We ran r²SCANh on Li$_2$MgGeO$_4$ (lithium magnesium germanate) (space group Pmn2$_1$) and found that its high-frequency relative permittivity is 2.73, its lowest Γ-point optical vibrational wavenumber is 126 cm⁻¹ and its highest zone-centre vibrational frequency including the LO shift is 844 cm⁻¹. When Cd$_2$Ta$_2$O$_7$ (cadmium pyrotantalate) (space group Fd$\bar{3}$m) is calculated with r²SCAN, the high-frequency relative permittivity is 5.15, the lowest Γ-point optical vibrational wavenumber is 42 cm⁻¹ and the highest zone-centre vibrational frequency including the LO shift is 921 cm⁻¹. We ran HSE06 on BaF$_4$OTi (space group Pbcn) and found that its high-frequency relative permittivity is 2.74, its lowest Γ-point optical vibrational wavenumber is -265 cm⁻¹ and its highest zone-centre vibrational frequency including the LO shift is 817 cm⁻¹. When LiBC$_4$N$_4$ (lithium tetracyanoborate) (space group P$\bar{4}$3m) is calculated with r²SCAN, the high-frequency relative permittivity is 2.14, the lowest Γ-point optical vibrational wavenumber is 69 cm⁻¹ and the highest zone-centre vibrational frequency including the LO shift is 2334 cm⁻¹. We ran HSE06 on AlBaLaO$_4$ (space group P2$_1$2$_1$2$_1$) and found that its high-frequency relative permittivity is 3.67, its lowest Γ-point optical vibrational wavenumber is 66 cm⁻¹ and its highest zone-centre vibrational frequency including the LO shift is 810 cm⁻¹. When MnNa$_2$S$_4$Sn (space group C2) is calculated with HSE06, on the structure from r²SCAN+rVV10, the high-frequency relative permittivity is 4.66. We ran r²SCAN on MgHfO3 (space group R3c) and found that its high-frequency relative permittivity is 3.84, its lowest Γ-point optical vibrational wavenumber is 160 cm⁻¹ and its highest zone-centre vibrational frequency including the LO shift is 762 cm⁻¹. When Hf$_3$O$_{12}$Sr$_4$Ti (space group P$\bar{1}$) is calculated with PBE0, the high-frequency relative permittivity is 4.12, the lowest Γ-point optical vibrational wavenumber is 68 cm⁻¹ and the highest zone-centre vibrational frequency including the LO shift is 840 cm⁻¹. We ran r²SCAN on BaZnF$_4$ (barium zinc fluoride) (space group Cmc2$_1$) and found that its high-frequency relative permittivity is 2.43. When O$_{24}$Ti$_7$Zr$_5$ (space group Pc) is calculated with r²SCANh, the high-frequency relative permittivity is 5.41, the lowest Γ-point optical vibrational wavenumber is 69 cm⁻¹ and the highest zone-centre vibrational frequency including the LO shift is 894 cm⁻¹. We ran HSEsol on Se$_2$TeZn$_3$ (space group Cc) and found that its high-frequency relative permittivity is 6.65, its lowest Γ-point optical vibrational wavenumber is 51 cm⁻¹ and its highest zone-centre vibrational frequency including the LO shift is 245 cm⁻¹. When scheelite yttrium lithium fluoride is calculated with r²SCAN0, the high-frequency relative permittivity is 2.13, the lowest Γ-point optical vibrational wavenumber is 146 cm⁻¹ and the highest zone-centre vibrational frequency including the LO shift is 598 cm⁻¹. We ran r²SCAN on La3BiSe6 (space group Cmc21) and found that its high-frequency relative permittivity is 7.71, its lowest Γ-point optical vibrational wavenumber is 12 cm⁻¹, its highest zone-centre vibrational frequency including the LO shift is 208 cm⁻¹ and its average polar-mode frequency ⟨ω⟩ is 103 cm⁻¹. When chalcopyrite-type LiN$_2$P is calculated with r²SCANh, the high-frequency relative permittivity is 3.89, the lowest Γ-point optical vibrational wavenumber is 320 cm⁻¹ and the highest zone-centre vibrational frequency including the LO shift is 1202 cm⁻¹. When SrTeO4 (space group Pbcn) is calculated with r²SCANh, the high-frequency relative permittivity is 3.01, the lowest Γ-point optical vibrational wavenumber is 46 cm⁻¹ and the highest zone-centre vibrational frequency including the LO shift is 812 cm⁻¹. We ran r²SCANh on cubic LAO (space group Pm$\bar{3}$m) and found that its high-frequency relative permittivity is 4.25, its lowest Γ-point optical vibrational wavenumber is 159 cm⁻¹ and its highest zone-centre vibrational frequency including the LO shift is 752 cm⁻¹. Experiment gives LaAlO3 (phase not stated) an electronic permittivity of 4.